* NaBa2La4Ni2Zn16Si2 (space group I4/mmm): r²SCAN+rVV10 formation energy -0.38 eV atom⁻¹
* NbNi3 (space group P63/mmc): RPBE (remark: +2.94 eV on another face) RPBE adsorption energy difference E_ads(C) − E_ads(O) 3.15 eV
* SnGeTeS (space group R3m): the study of doping limits (r²SCAN+rVV10, against HSE06's band edges) p-type doping limit above the VBM -0.45 eV, n-type doping limit (E_CBM − E_F) 0.45 eV
* Ba2UO5 (space group Pnma): DFT (r2SCAN) theoretical density 7.00 g/cm^3, E_hull (compound itself excluded from the hull) 44 meV per atom, cohesive energy 6.30 eV atom⁻¹
* Na6Ta4O13 (space group P21): a calculation of effective masses (r²SCAN on HSE06's structure, without spin-orbit coupling) m*_DOS,e 1.19 m_e, hole density-of-states effective mass 5.07 m_e, direction-averaged hole mass 3.80 m_e, closest approach in energy of the next band to the lowest conduction band in the vicinity of the CBM 0.01 eV, electron effective mass in the lightest direction 0.33 m_e, splitting between the spin-up and spin-down conduction band minima 0.00 eV
* Cu2WTe4 (space group I-42m): rev-vdW-DF2 theoretical density 7.03 g/cm^3, E_hull (compound itself excluded from the hull) 57 meV per atom
* LuZnBe(PO4)F4 (space group I-4m2): hybrid DFT (HSE06) theoretical E_gap 6.36 eV
* NaCl-type yttrium monoarsenide: r²SCAN+rVV10 G-modulus 58.8 GPa, elastic modulus 143 GPa